First-principles data

- Ge4Se3S (P-1), H on Se's site, an ordered alloy, on the 2i site with 3 Ge neighbours at a mean 2.57 Å: r²SCAN+rVV10 nearest-neighbour H–Ge distance, charge state +1 1.81 angstrom, H dopant offset from the lattice site at q = +1 0.94 angstrom, nearest-neighbour H–Ge distance, charge state -1 1.61 angstrom, H dopant offset from the lattice site at q = -1 1.35 angstrom